the study of a defect in HSE06 (with r²SCAN+rVV10's lattice and size correction) gives Hf on In's site in Mg2InAsTe2 (Cmc21) a hafnium donor binding energy below the conduction band edge with the HSE06 hybrid functional of 0.34 eV and a deepest defect energy level above the VBM or below the CBM, whichever is closer (DFT-HSE06) of 0.34 eV. the study of a defect in HSE06 (with r²SCAN's lattice and size correction) gives Hf replacing In in InP₃N₆ (I4̄2d) a hafnium donor binding energy below the conduction band edge with the HSE06 hybrid functional of 0.86 eV and a deepest defect energy level above the VBM or below the CBM, whichever is closer (DFT-HSE06) of 0.86 eV. the study of a defect in HSE06 (with r²SCAN+rVV10's lattice and size correction) predicts that Hf on Al's site in InAl2As3 (Cmc21) has a hafnium donor binding energy below the conduction band edge with the HSE06 hybrid functional of 0.42 eV and a deepest defect energy level above the VBM or below the CBM, whichever is closer (DFT-HSE06) of 0.42 eV. the study of a defect in HSE06 (with r²SCAN+rVV10's lattice and size correction) gives Hf on Ga's site in AgMg3GaTe5 (C2221) a hafnium donor binding energy below the conduction band edge with the HSE06 hybrid functional of 0.44 eV and a deepest defect energy level above the VBM or below the CBM, whichever is closer (DFT-HSE06) of 0.44 eV. the study of a defect in HSE06 (with r²SCAN+rVV10's lattice and size correction) predicts that Hf on Ga's site in Ga4As2O9 (Pbam) has a hafnium donor binding energy below the conduction band edge with the HSE06 hybrid functional of 1.09 eV, a HSE06 defect acceptor level above the VBM of 3.81 eV and a deepest defect energy level above the VBM or below the CBM, whichever is closer (DFT-HSE06) of 1.09 eV.